Simulation summary

At the HSE06 on r²SCAN+rVV10 geometries level, an α-In<sub>2</sub>Se<sub>3</sub> homobilayer in the AcBbA BcCaB configuration with both tetrahedrally coordinated sides at the interface (under +2% biaxial strain, stacking listed bottom to top, anions in uppercase) (remark: not checked against measurements; a layer's own planes slip at some shifts, so it may keep its form only by symmetry) shows a vacuum-aligned VBM (top-side vacuum, at fractional distance 0.35 from Γ to M) of -7.046 eV, a VBM weight on layer 1 from the bottom of 96 %, a VBM weight on layer 2 from the bottom of 4 %, a conduction band edge at Γ with respect to the vacuum level above the slab of -5.851 eV, a fraction of the CBM state localized on layer 1 from the bottom of 47 % and a fraction of the CBM state localized on layer 2 from the bottom of 53 %.
According to rev-vdW-DF2, a bilayer of α-In2Se3-type Ga2Se3 (fourfold side down) sliding from AbBcA BaAcB to AbBcA CbBaC stacking (sites lettered from the bottom, anions in capitals) (remark: not checked against measurements; rough, as the gap is nearly or fully closed) has a change in the electrostatic potential discontinuity, top-side minus bottom-side vacuum of -31.0 mV and a switchable 2D polarisation (half the magnitude of the change in vertical dipole per unit area) of 0.137 pC/m.
At the PBE0-D3(BJ)//ωB97X-D3(BJ) level, the gas-phase silylation Rh(cod)Cp + SiH4 → Rh(SiH3)(cod) + CpH (cod: 1,5-cyclooctadiene) (remark: not checked against measurements) shows a reaction enthalpy ΔH<sub>r</sub> (298 K) of 164.6 kJ mol⁻¹.
According to hybrid DFT (HSE06), Va<sub>Ge</sub>–F<sub>O</sub> in argutite (GeO<sub>2</sub>) (charge -2, spin 1/2, about Cs symmetry, nucleus: Ge with 6 O at 1.86 to 1.91 Å, 1.91 Å from the atom with the most spin) (remark: the isotropic part lacks core polarization) has an isotropic ⁷³Ge hyperfine constant of 11.1 MHz and a b(⁷³Ge) (hyperfine tensor with A∥ = a + 2b) of 0.28 MHz.